Relaxed structures from a DFT study of C on In's site at the P core of the 90° Shockley partial in InP (F-43m)

They can include metastable forms and reference structures, such as a clean host or a free molecule. Learned potentials proposed many of the starting structures, and made any amorphous part.

The defect in the dipole's cell (CIn287P288, charge +1), relaxed in r2SCAN:
576
Lattice="20.4103 -20.5032 0.021 22.9027 20.5032 -0.0398 0 0 16.707" pbc="T T T"
P 11.421 -10.661 0.025
P 28.309 -7.275 0.003
In 30.71 -6.458 0.019
In 8.951 -6.374 0.018
P 30.787 -3.893 0.018
P 8.849 -3.816 0.018
In 3.944 -2.985 0.007
In 18.952 -2.99 -0.001
In 33.156 -3.032 0.031
P 19.357 -0.451 -0.004
In 1.098 0.427 -0.002
In 8.174 0.415 0.044
P 36.874 2.938 -0.01
P 22.073 2.991 -0.008
In 17.377 3.898 -0.003
In 24.493 3.866 -0.007
P 17.439 6.441 0.007
P 24.599 6.422 -0.003
P 31.881 6.379 0.048
In 19.832 7.281 -0.004
In 27.021 7.269 0.005
In 34.309 7.258 -0.003
P 12.645 9.785 -0.015
P 19.837 9.832 0.003
P 27.051 9.831 -0.004
In 15.021 10.661 0.003
In 22.232 10.695 -0.011
In 29.471 10.685 0.011
P 14.964 13.223 0.032
P 29.437 13.25 -0.013
P 22.17 13.254 -0.019
In 24.576 14.104 -0.023
P 3.532 -0.443 0.057
In 31.861 3.803 0.127
In 14.554 0.595 0.188
P 33.924 -0.593 0.832
In 12.032 0.6 1.483
P 35.976 -0.617 1.726
P 12.759 -3.724 1.937
In 12.678 -6.307 2.035
P 30.034 -0.49 2.007
In 25.384 0.44 2
In 40.823 0.443 2.033
P 11.424 3.043 2.015
In 6.749 3.893 2.033
In 9.06 7.277 2.03
P 20.752 16.652 2.015
In 23.159 17.506 2.031
P 22.823 20.058 2.041
P 17.616 -17.51 2.089
In 20.027 -16.651 2.094
P 19.911 -14.097 2.094
P 27.08 -14.066 2.07
In 15.03 -13.268 2.099
In 22.316 -13.242 2.091
P 15.043 -10.686 2.094
P 22.289 -10.685 2.089
P 29.446 -10.687 2.078
In 31.855 -9.907 2.087
In 10.218 -9.767 2.12
In 17.471 -9.825 2.095
In 24.688 -9.822 2.089
P 31.843 -7.373 2.093
P 17.534 -7.257 2.099
P 24.732 -7.267 2.086
P 10.235 -7.179 2.104
In 19.964 -6.406 2.09
In 27.132 -6.423 2.085
P 27.257 -3.866 2.073
P 5.202 -3.819 2.108
P 20.14 -3.845 2.09
In 36.457 -3.139 2.071
In 22.576 -2.975 2.064
In 29.649 -3.029 2.105
In 7.631 -2.929 2.142
In 15.291 -2.945 2.065
P 15.883 -0.446 2.122
P 22.945 -0.429 2.062
In 4.766 0.429 2.13
In 18.269 0.432 2.107
P 4.388 2.974 2.073
P 18.505 2.985 2.085
P 25.71 2.989 2.069
In 35.538 3.716 2.078
In 28.163 3.832 2.086
In 13.788 3.947 2.052
In 20.903 3.855 2.087
P 35.508 6.316 2.07
P 21.004 6.412 2.087
P 28.241 6.399 2.091
P 13.84 6.476 2.081
In 30.676 7.244 2.143
In 16.239 7.286 2.083
In 23.406 7.281 2.087
P 16.225 9.837 2.091
P 23.431 9.842 2.082
P 30.706 9.826 2.101
In 18.62 10.681 2.079
In 25.843 10.699 2.084
P 18.551 13.237 2.067
P 25.8 13.262 2.071
In 20.942 14.098 2.061
In 28.218 14.123 2.077
In 34.207 -6.503 2.188
P 34.094 -3.966 2.257
P 7.228 -0.387 2.253
P 33.032 2.871 2.25
In 32.351 0.392 2.625
P 12.315 -0.429 3.877
In 37.055 0.424 3.997
In 11.635 -2.904 4.093
P 26.45 -0.442 4.139
P 39.539 -0.437 4.054
In 28.835 0.426 4.054
P 14.924 2.978 4.122
P 7.881 3.102 4.144
In 39.279 3.833 4.132
In 10.268 3.947 4.115
P 10.256 6.482 4.12
P 24.383 16.653 4.132
In 19.588 17.523 4.122
P 21.22 -17.523 4.181
In 23.617 -16.661 4.182
P 16.273 -14.109 4.182
P 23.502 -14.109 4.18
In 25.895 -13.253 4.173
In 18.694 -13.25 4.18
P 11.425 -10.685 4.198
P 18.681 -10.689 4.179
P 25.853 -10.703 4.176
In 28.248 -9.878 4.17
In 13.84 -9.773 4.175
In 21.094 -9.833 4.177
P 21.152 -7.273 4.176
P 28.249 -7.338 4.176
P 13.873 -7.186 4.154
In 30.657 -6.602 4.183
In 16.327 -6.371 4.184
In 23.558 -6.406 4.173
In 9.028 -6.25 4.194
P 30.654 -4.08 4.172
P 23.712 -3.85 4.17
P 37.644 -3.893 4.189
P 16.461 -3.805 4.192
P 9.058 -3.641 4.197
In 3.897 -2.998 4.179
In 18.942 -2.976 4.182
In 26.116 -2.988 4.164
P 3.526 -0.451 4.175
P 19.357 -0.437 4.231
In 1.115 0.429 4.151
In 14.716 0.413 4.204
In 21.794 0.431 4.181
P 29.357 2.945 4.194
P 22.088 2.983 4.168
P 36.838 2.967 4.154
In 17.313 3.846 4.16
In 24.509 3.852 4.162
P 31.882 6.339 4.248
P 17.402 6.405 4.169
P 24.616 6.416 4.168
In 34.311 7.228 4.168
In 12.653 7.289 4.168
In 19.799 7.263 4.167
In 27.035 7.281 4.175
P 12.638 9.824 4.171
P 19.812 9.821 4.165
P 27.076 9.851 4.167
In 15.037 10.637 4.195
In 22.211 10.687 4.164
In 29.5 10.73 4.18
P 15.001 13.18 4.236
P 22.149 13.246 4.151
P 29.503 13.313 4.159
In 17.372 14.057 4.173
In 24.555 14.098 4.151
In 31.855 3.753 4.343
In 8.342 0.589 4.371
In 32.943 -3.135 4.459
P 32.263 -0.645 5.119
In 10.865 0.594 5.679
P 30.191 -0.634 5.959
In 40.794 0.428 6.148
In 29.603 -3.124 6.242
P 36.107 -0.509 6.154
P 11.429 3.043 6.18
P 18.483 2.979 6.249
In 20.892 3.844 6.247
In 13.822 3.864 6.222
P 13.834 6.415 6.237
In 9.063 7.274 6.222
In 23.401 7.271 6.249
P 23.425 9.832 6.247
P 25.79 13.248 6.236
In 20.952 14.101 6.241
In 28.207 14.103 6.238
P 20.765 16.659 6.235
In 23.168 17.518 6.23
P 22.828 20.071 6.194
P 17.591 -17.521 6.266
In 20.009 -16.664 6.267
P 19.899 -14.107 6.271
P 27.081 -14.07 6.274
In 22.307 -13.252 6.269
In 15.07 -13.228 6.272
P 15.059 -10.659 6.26
P 22.28 -10.694 6.269
P 29.448 -10.686 6.26
In 31.851 -9.885 6.285
In 10.219 -9.774 6.283
In 17.486 -9.816 6.267
In 24.678 -9.831 6.261
P 17.547 -7.254 6.26
P 24.717 -7.278 6.267
P 31.843 -7.348 6.292
P 10.234 -7.185 6.279
In 27.118 -6.452 6.267
In 19.974 -6.404 6.267
In 12.677 -6.31 6.265
P 27.214 -3.899 6.273
P 5.182 -3.844 6.254
P 20.15 -3.848 6.268
P 12.749 -3.722 6.27
In 36.469 -3.058 6.293
In 22.588 -2.982 6.283
In 7.603 -2.942 6.26
In 15.263 -2.926 6.299
P 7.008 -0.443 6.315
P 22.96 -0.438 6.271
In 4.626 0.43 6.287
In 18.125 0.434 6.305
In 25.373 0.45 6.263
P 4.38 2.983 6.254
P 25.695 2.997 6.263
In 28.137 3.848 6.261
In 35.629 3.828 6.293
In 6.752 3.887 6.26
P 20.996 6.405 6.25
P 28.235 6.41 6.269
P 35.556 6.393 6.261
In 16.227 7.256 6.261
In 30.669 7.255 6.313
P 16.231 9.806 6.279
P 30.702 9.833 6.272
In 18.624 10.66 6.258
In 25.838 10.686 6.25
P 18.57 13.214 6.255
In 34.224 -6.514 6.352
P 15.659 -0.384 6.417
P 34.15 -3.976 6.541
P 33.213 2.918 6.451
In 33.824 0.435 6.856
P 10.562 -0.452 8.052
In 29.163 0.423 8.228
In 37.34 0.388 8.192
In 25.891 -13.206 8.347
P 25.874 -10.658 8.35
In 28.275 -9.826 8.344
P 13.903 -7.23 8.33
P 16.501 -3.844 8.348
In 11.274 -2.927 8.262
P 19.359 -0.45 8.346
P 39.727 -0.458 8.287
P 26.671 -0.43 8.279
In 1.101 0.427 8.349
In 21.767 0.444 8.334
P 7.928 2.982 8.326
P 22.071 2.993 8.342
P 29.4 2.969 8.329
P 14.992 3.103 8.335
In 39.281 3.848 8.33
In 10.287 3.897 8.281
In 17.376 3.897 8.341
In 24.491 3.867 8.343
P 10.252 6.44 8.303
P 17.438 6.439 8.344
P 24.597 6.423 8.345
In 12.654 7.243 8.325
In 19.83 7.281 8.342
P 12.646 9.782 8.335
P 19.836 9.832 8.343
P 27.048 9.831 8.345
In 22.232 10.695 8.337
P 29.435 13.249 8.334
P 22.171 13.254 8.327
In 17.381 14.033 8.348
In 24.576 14.106 8.327
P 24.433 16.663 8.305
In 19.556 17.486 8.348
P 21.216 -17.522 8.355
In 23.611 -16.658 8.361
P 16.28 -14.094 8.365
P 23.509 -14.1 8.357
In 18.7 -13.238 8.363
P 11.421 -10.669 8.377
P 18.685 -10.675 8.361
In 13.847 -9.803 8.354
In 21.101 -9.819 8.359
P 21.163 -7.257 8.361
P 28.307 -7.274 8.355
In 30.707 -6.455 8.372
In 8.949 -6.376 8.367
In 16.347 -6.4 8.352
In 23.576 -6.391 8.363
P 30.783 -3.892 8.372
P 37.582 -3.927 8.424
P 8.847 -3.817 8.366
P 23.783 -3.832 8.379
In 3.946 -2.984 8.353
In 18.953 -2.99 8.354
In 26.218 -2.968 8.408
P 3.535 -0.442 8.409
In 8.171 0.415 8.399
P 36.868 2.924 8.366
P 31.887 6.35 8.4
In 34.307 7.249 8.351
In 27.019 7.268 8.355
In 15.036 10.62 8.375
In 29.47 10.684 8.358
P 15 13.173 8.417
In 14.55 0.593 8.539
In 31.878 3.765 8.496
In 33.144 -3.086 8.767
P 33.894 -0.62 9.329
In 12.031 0.595 9.835
P 35.98 -0.652 10.126
P 12.755 -3.724 10.287
P 17.626 -17.505 10.444
In 20.035 -16.645 10.447
P 19.918 -14.09 10.447
P 27.078 -14.064 10.423
In 22.323 -13.234 10.445
P 15.045 -10.682 10.449
P 22.302 -10.676 10.444
P 29.444 -10.689 10.428
In 31.853 -9.929 10.44
In 17.473 -9.822 10.45
In 24.702 -9.811 10.445
P 31.84 -7.391 10.441
P 24.758 -7.254 10.447
In 19.963 -6.401 10.448
In 27.16 -6.407 10.448
In 12.676 -6.306 10.385
In 22.564 -2.967 10.44
In 15.286 -2.943 10.414
P 30.103 -0.486 10.403
P 22.951 -0.422 10.413
In 40.84 0.449 10.395
In 25.394 0.45 10.352
P 4.387 2.975 10.425
P 11.422 3.038 10.369
P 18.502 2.987 10.434
P 25.71 2.997 10.42
In 35.531 3.729 10.45
In 28.168 3.827 10.437
In 6.747 3.894 10.388
In 13.786 3.939 10.404
In 20.9 3.858 10.435
P 35.512 6.326 10.428
P 21.001 6.414 10.435
P 28.243 6.397 10.437
P 13.84 6.468 10.432
In 16.248 7.25 10.436
In 9.058 7.274 10.385
In 23.404 7.282 10.436
P 16.249 9.792 10.447
P 23.431 9.842 10.43
P 30.704 9.828 10.447
In 18.637 10.654 10.437
In 25.843 10.699 10.433
P 18.585 13.205 10.432
P 25.802 13.262 10.42
In 20.967 14.084 10.424
In 28.221 14.123 10.427
P 20.819 16.639 10.402
In 23.208 17.512 10.395
P 22.838 20.059 10.398
In 15.034 -13.262 10.455
In 10.216 -9.764 10.468
P 17.534 -7.254 10.454
P 10.232 -7.176 10.454
P 27.408 -3.857 10.501
P 5.207 -3.818 10.455
P 20.132 -3.84 10.453
In 29.847 -3.034 10.549
In 7.634 -2.93 10.492
P 15.883 -0.446 10.472
In 4.769 0.43 10.483
In 18.267 0.434 10.455
In 30.677 7.247 10.484
In 34.223 -6.609 10.565
In 36.4 -3.158 10.578
P 7.228 -0.388 10.607
P 33.048 2.859 10.625
P 33.987 -4.078 11.053
In 32.388 0.383 11.203
P 12.318 -0.431 12.228
In 11.635 -2.903 12.445
P 39.549 -0.433 12.409
In 28.828 0.434 12.409
In 37.063 0.439 12.354
P 21.23 -17.514 12.535
In 23.627 -16.649 12.536
P 16.283 -14.098 12.535
P 23.516 -14.094 12.533
In 18.703 -13.242 12.533
In 25.909 -13.232 12.527
P 11.425 -10.669 12.549
P 18.69 -10.681 12.532
P 25.885 -10.675 12.529
In 13.841 -9.764 12.527
In 21.103 -9.825 12.531
In 28.285 -9.838 12.523
P 21.163 -7.265 12.53
P 28.319 -7.283 12.53
P 13.871 -7.179 12.507
In 30.734 -6.53 12.54
In 16.324 -6.366 12.537
In 23.57 -6.396 12.527
In 9.028 -6.248 12.547
P 16.448 -3.8 12.545
P 23.742 -3.841 12.524
In 3.921 -2.997 12.537
In 18.922 -2.968 12.533
In 26.155 -2.989 12.527
P 3.535 -0.451 12.53
P 26.445 -0.437 12.489
In 1.128 0.437 12.506
In 21.789 0.442 12.527
P 14.924 2.975 12.476
P 22.085 2.992 12.519
P 29.365 2.957 12.545
P 36.854 2.984 12.509
P 7.877 3.099 12.497
In 17.315 3.835 12.518
In 39.292 3.845 12.486
In 10.264 3.94 12.468
In 24.506 3.86 12.512
P 17.407 6.391 12.532
P 24.614 6.423 12.518
P 10.253 6.476 12.474
In 19.804 7.25 12.525
In 34.312 7.248 12.518
In 12.653 7.273 12.521
In 27.035 7.284 12.521
P 12.641 9.809 12.524
P 19.825 9.805 12.526
P 27.076 9.854 12.517
In 22.221 10.676 12.521
In 29.499 10.733 12.528
P 22.168 13.234 12.512
P 29.503 13.316 12.511
In 17.397 14.012 12.531
In 24.569 14.094 12.508
P 24.415 16.65 12.495
In 19.637 17.538 12.477
P 31.248 -3.987 12.568
C 33.073 -3.853 12.629
P 37.72 -3.935 12.564
P 9.058 -3.639 12.55
P 19.352 -0.431 12.581
In 14.717 0.409 12.556
P 31.879 6.372 12.595
In 15.059 10.564 12.551
P 15.042 13.097 12.589
In 8.343 0.586 12.727
In 31.861 3.795 12.684
P 32.217 -0.752 13.591
In 10.86 0.591 14.026
P 33.937 -3.978 14.256
P 30.156 -0.571 14.348
In 29.795 -3.094 14.546
In 36.33 -3.032 14.476
P 36.056 -0.476 14.478
In 40.805 0.436 14.499
P 11.429 3.039 14.534
P 22.838 20.074 14.545
P 17.602 -17.514 14.617
In 20.018 -16.657 14.621
P 19.907 -14.1 14.625
P 27.079 -14.068 14.628
In 15.082 -13.208 14.623
In 22.315 -13.245 14.623
P 22.292 -10.685 14.621
P 29.447 -10.688 14.615
P 15.064 -10.643 14.611
In 31.851 -9.907 14.638
In 10.219 -9.766 14.637
In 17.492 -9.807 14.618
In 24.692 -9.822 14.612
P 31.841 -7.371 14.649
P 24.741 -7.267 14.614
P 10.233 -7.178 14.633
P 17.547 -7.247 14.611
In 34.209 -6.525 14.631
In 19.973 -6.399 14.615
In 27.143 -6.438 14.614
In 12.676 -6.306 14.619
P 27.367 -3.896 14.565
P 5.189 -3.846 14.617
P 20.136 -3.843 14.61
P 12.746 -3.719 14.625
In 22.567 -2.975 14.611
In 7.607 -2.941 14.619
P 22.947 -0.432 14.616
In 4.627 0.431 14.645
In 25.356 0.465 14.603
P 4.38 2.984 14.61
P 18.483 2.979 14.61
P 25.692 3.008 14.611
In 20.893 3.843 14.606
In 6.751 3.888 14.613
In 13.821 3.859 14.576
In 28.135 3.861 14.605
In 35.648 3.875 14.636
P 13.835 6.41 14.594
P 20.999 6.403 14.612
P 28.232 6.422 14.619
P 35.567 6.431 14.609
In 16.231 7.24 14.626
In 9.061 7.271 14.574
In 23.404 7.268 14.607
P 23.43 9.829 14.608
P 30.7 9.847 14.626
In 18.634 10.643 14.617
In 25.842 10.684 14.606
P 18.587 13.193 14.618
P 25.795 13.245 14.596
In 20.963 14.094 14.594
In 28.212 14.102 14.595
P 20.803 16.652 14.577
In 23.196 17.522 14.583
In 15.258 -2.924 14.656
P 7.007 -0.444 14.671
In 18.125 0.435 14.661
In 30.663 7.273 14.664
P 16.241 9.787 14.651
P 15.659 -0.383 14.772
P 33.223 3.021 14.792
In 33.761 0.533 15.119
P 10.566 -0.449 16.406
In 37.328 0.4 16.502
In 29.097 0.455 16.547
P 37.527 -3.909 16.6
In 26.205 -2.972 16.647
In 39.926 -3.011 16.644
In 11.275 -2.924 16.62
P 39.715 -0.451 16.624
P 26.629 -0.428 16.623
In 10.288 3.899 16.632
P 21.216 -17.522 16.712
In 23.611 -16.658 16.716
P 16.283 -14.089 16.715
P 23.509 -14.1 16.712
In 18.703 -13.235 16.715
In 25.892 -13.206 16.703
P 18.686 -10.673 16.711
P 25.875 -10.658 16.705
In 13.849 -9.798 16.708
In 21.101 -9.819 16.708
In 28.277 -9.826 16.702
P 21.161 -7.257 16.707
P 13.903 -7.227 16.684
In 16.347 -6.398 16.705
In 23.573 -6.393 16.701
P 16.5 -3.842 16.702
P 23.774 -3.834 16.683
In 21.766 0.444 16.688
P 7.93 2.983 16.679
P 29.388 2.994 16.682
P 14.993 3.104 16.692
In 39.286 3.854 16.678
P 10.253 6.441 16.655
In 12.656 7.245 16.68
In 17.355 14.05 16.672
P 24.43 16.661 16.669
